Simulation summary

Within r²SCAN, Ca6NAsBi2 [#225] is found to have a mass density of 4.449 g/cm3, an average nearest-neighbor distance ⟨d_NN⟩ of 2.705 angstrom, a lattice constant a of 10.37 angstrom and a mean distance between the Ca site and its first-shell neighbors of 2.420 angstrom.
BiCaK [#129] was studied in PBEsol, where its mass density equals 4.014 g/cm3, its average nearest-neighbor distance ⟨d_NN⟩ equals 3.317 angstrom, its lattice constant a equals 5.339 angstrom, its c lattice constant equals 8.364 angstrom and its mean bond length between the Ca site and its 4 nearest neighbours equals 3.193 angstrom.
Within r²SCAN, SnNb [#166] is found to have a mass density of 8.736 g/cm3, an average nearest-neighbor distance ⟨d_NN⟩ of 2.983 angstrom, a lattice constant a of 3.128 angstrom, a c lattice constant of 14.24 angstrom and a d_min(Sn–any atom) of 2.983 angstrom.
Within r²SCAN, Cs2N2F [#12] is found to have a mass density of 4.021 g/cm3, an average nearest-neighbor distance ⟨d_NN⟩ of 2.256 angstrom, a lattice constant a of 7.795 angstrom, a unit-cell edge length b of 4.237 angstrom, a c lattice constant of 8.432 angstrom and an interaxial angle β in the conventional cell of 111.9 deg.
Within r²SCAN, Ba2Cu2BiAs [Pmmn] is found to have a mass density of 6.787 g/cm3 and an average nearest-neighbor distance ⟨d_NN⟩ of 2.805 angstrom.
AuCuK2C4 [#123] was studied in r²SCAN, where its mass density equals 3.508 g/cm3, its average nearest-neighbor distance ⟨d_NN⟩ equals 1.862 angstrom, its lattice constant a equals 4.256 angstrom, its c lattice constant equals 10.11 angstrom and its mean bond length between the K site and its 8 nearest neighbours equals 3.074 angstrom.
Within r²SCAN, Cu8Ge [#139] is found to have a mass density of 9.034 g/cm3, an average nearest-neighbor distance ⟨d_NN⟩ of 2.534 angstrom, a lattice constant a of 7.660 angstrom, a c lattice constant of 3.640 angstrom and a mean bond length between the Cu site and its 12 nearest neighbours of 2.559 angstrom.
Within HSE06, Au2InBS4 [I-4] is found to have a mass density of 6.801 g/cm3, an average nearest-neighbor distance ⟨d_NN⟩ of 2.150 angstrom, a lattice constant a of 5.525 angstrom, a c lattice constant of 10.36 angstrom and a mean bond length between the Au site and its 4 nearest neighbours of 2.524 angstrom.
ScPbIO6 [P312] was studied in r²SCAN, where its mass density equals 5.978 g/cm3, its average nearest-neighbor distance ⟨d_NN⟩ equals 1.986 angstrom, its lattice constant a equals 5.379 angstrom, its c lattice constant equals 5.266 angstrom and its mean bond length between the Sc site and its 6 nearest neighbours equals 2.115 angstrom.
Ir2RuTiSi5 [#156] was studied in r²SCAN, where its mass density equals 7.994 g/cm3, its average nearest-neighbor distance ⟨d_NN⟩ equals 2.440 angstrom, its lattice constant a equals 4.073 angstrom, its c lattice constant equals 9.743 angstrom and its mean bond length between the Ir site and its 8 nearest neighbours equals 2.487 angstrom.
Mn2CuIO6 [#146] was studied in r²SCAN, where its mass density equals 5.742 g/cm3, its average nearest-neighbor distance ⟨d_NN⟩ equals 1.967 angstrom, its lattice constant a equals 5.319 angstrom, its c lattice constant equals 14.04 angstrom and its mean bond length between the Mn site and its 6 nearest neighbours equals 2.041 angstrom.
Within r²SCAN, Sr5CaAl4 [P4/mmm] is found to have a mass density of 2.823 g/cm3, an average nearest-neighbor distance ⟨d_NN⟩ of 3.468 angstrom, a lattice constant a of 3.989 angstrom, a c lattice constant of 21.66 angstrom and a mean bond length between the Al site and its 8 nearest neighbours of 3.418 angstrom.
Au3AsS4 [I-42m] was studied in r²SCAN, where its mass density equals 7.461 g/cm3, its average nearest-neighbor distance ⟨d_NN⟩ equals 2.347 angstrom, its lattice constant a equals 5.607 angstrom, its c lattice constant equals 11.24 angstrom and its mean bond length between the Au site and its 4 nearest neighbours equals 2.492 angstrom.
Within r²SCAN, Ga2Co4FeMn [#160] (R3m order with 75% unlike pairs) is found to have a mass density of 8.768 g/cm3, an average nearest-neighbor distance ⟨d_NN⟩ of 2.444 angstrom, a lattice constant a of 4.014 angstrom and a c lattice constant of 39.58 angstrom.
Within r²SCAN+D3(BJ), SnSeTe [#164] is found to have a mass density of 6.509 g/cm3, an average nearest-neighbor distance ⟨d_NN⟩ of 2.922 angstrom, a lattice constant a of 3.968 angstrom, a c lattice constant of 24.34 angstrom and a mean bond length between the Sn site and its 6 nearest neighbours of 2.938 angstrom.
CaSnS2 [Imma] was studied in r²SCAN, where its mass density equals 3.832 g/cm3, its average nearest-neighbor distance ⟨d_NN⟩ equals 2.871 angstrom, its lattice constant a equals 8.154 angstrom, its unit-cell edge length b equals 11.56 angstrom and its c lattice constant equals 8.197 angstrom.
CaSrCsO6Cl [#146] was studied in HSE06, where its mass density equals 4.246 g/cm3, its average nearest-neighbor distance ⟨d_NN⟩ equals 1.909 angstrom, its lattice constant a equals 5.700 angstrom, its c lattice constant equals 16.34 angstrom and its mean bond length between the Cl site and its 6 nearest neighbours equals 1.671 angstrom.
HfVCoSi2 [I-4m2] was studied in PBEsol, where its mass density equals 7.584 g/cm3, its average nearest-neighbor distance ⟨d_NN⟩ equals 2.465 angstrom, its lattice constant a equals 3.574 angstrom, its c lattice constant equals 11.81 angstrom and its mean bond length between the V site and its 8 nearest neighbours equals 2.766 angstrom.
Within r²SCAN, NaSeO2F [#11] is found to have a mass density of 3.438 g/cm3, an average nearest-neighbor distance ⟨d_NN⟩ of 1.831 angstrom, a lattice constant a of 3.676 angstrom, a unit-cell edge length b of 5.773 angstrom, a c lattice constant of 6.971 angstrom and an interaxial angle β in the conventional cell of 92.73 deg.
Within HSE06+D3, C2Br6Zn [#14] (at 2 GPa) is found to have a mass density of 3.995 g/cm3, an average nearest-neighbor distance ⟨d_NN⟩ of 1.932 angstrom and a mean distance between the Br site and its first-shell neighbors of 1.935 angstrom.
UCr2 [Fd-3m] was studied in PBEsol, where its mass density equals 13.24 g/cm3, its average nearest-neighbor distance ⟨d_NN⟩ equals 2.618 angstrom, its lattice constant a equals 7.001 angstrom and its mean bond length between the Cr site and its 6 nearest neighbours equals 2.475 angstrom.
PdGe [Cmcm] was studied in r²SCAN, where its mass density equals 8.802 g/cm3, its average nearest-neighbor distance ⟨d_NN⟩ equals 2.571 angstrom, its lattice constant a equals 3.747 angstrom, its unit-cell edge length b equals 6.488 angstrom, its c lattice constant equals 5.558 angstrom and its mean bond length between the Ge site and its 6 nearest neighbours equals 2.571 angstrom.
Within PBEsol, Al3Fe5 [#229] (+2% biaxial strain in the (001) plane) is found to have a mass density of 6.557 g/cm3, an average nearest-neighbor distance ⟨d_NN⟩ of 2.457 angstrom, a minimum first-shell coordination distance d_min of Al of 2.457 angstrom, a maximum first-shell Al–neighbour separation r_max of 2.457 angstrom and a strain component in the direction normal to (001) of -1.849 %.
CuNb3 [#65] was studied in r²SCAN, where its mass density equals 8.623 g/cm3, its average nearest-neighbor distance ⟨d_NN⟩ equals 2.708 angstrom, its lattice constant a equals 3.452 angstrom, its unit-cell edge length b equals 4.261 angstrom, its c lattice constant equals 8.962 angstrom and its mean bond length between the Nb site and its 14 nearest neighbours equals 2.994 angstrom.
Within r²SCAN, RuMnV6 [#123] is found to have a mass density of 7.506 g/cm3, an average nearest-neighbor distance ⟨d_NN⟩ of 2.540 angstrom, a lattice constant a of 4.161 angstrom, a c lattice constant of 5.900 angstrom and a mean bond length between the Mn site and its 8 nearest neighbours of 2.530 angstrom.
Zn2SrK2Se3S [#1] (P1 order with 41% unlike pairs) was studied in HSE06, where its mass density equals 3.686 g/cm3, its average nearest-neighbor distance ⟨d_NN⟩ equals 2.693 angstrom, its lattice constant a equals 8.215 angstrom, its unit-cell edge length b equals 8.323 angstrom and its c lattice constant equals 8.380 angstrom.
Within PBEsol, In2MgSiTeSe3 [#8] is found to have a mass density of 5.133 g/cm3, an average nearest-neighbor distance ⟨d_NN⟩ of 2.556 angstrom, a lattice constant a of 6.480 angstrom, a unit-cell edge length b of 11.57 angstrom, a c lattice constant of 6.329 angstrom and an interaxial angle β in the conventional cell of 118.2 deg.
MgTl2HfTe4 [P4/nbm] was studied in r²SCAN, where its mass density equals 6.824 g/cm3, its average nearest-neighbor distance ⟨d_NN⟩ equals 2.959 angstrom, its lattice constant a equals 8.751 angstrom and its c lattice constant equals 7.130 angstrom.
Within r²SCAN, Cu3W2Ti2 [#156] is found to have a mass density of 11.11 g/cm3, an average nearest-neighbor distance ⟨d_NN⟩ of 2.474 angstrom, a lattice constant a of 4.782 angstrom, a c lattice constant of 4.938 angstrom and a mean distance between the W site and its first-shell neighbors of 2.844 angstrom.
K2InGaTe4 [I-4] (I-4 order with 33% unlike pairs) was studied in HSE06, where its mass density equals 4.064 g/cm3, its average nearest-neighbor distance ⟨d_NN⟩ equals 2.890 angstrom, its lattice constant a equals 7.916 angstrom and its c lattice constant equals 30.25 angstrom.
antifluorite Mg2Ge [Fm-3m] (-1% uniaxial strain along [001]) was studied in HSE06, where its mass density equals 3.134 g/cm3, its average nearest-neighbor distance ⟨d_NN⟩ equals 2.753 angstrom, its minimum first-shell coordination distance d_min of Mg equals 2.753 angstrom, its maximum first-shell Mg–neighbour separation r_max equals 2.753 angstrom and its average transverse strain equals 0.101 %. In experiments on unstrained Mg2Ge (cubic, Fm-3m), the density is 3.09 g/cm³.
HgBeGe2As4 [#40] was studied in r²SCAN, where its mass density equals 6.041 g/cm3, its average nearest-neighbor distance ⟨d_NN⟩ equals 2.385 angstrom, its lattice constant a equals 8.021 angstrom, its unit-cell edge length b equals 8.036 angstrom and its c lattice constant equals 11.16 angstrom.